First-principles data

crystal; method; E − E_start [eV]
Si: silicon with 1 B added and 3 Si removed, in charge state −2, structure d31079; PBEsol; 0.05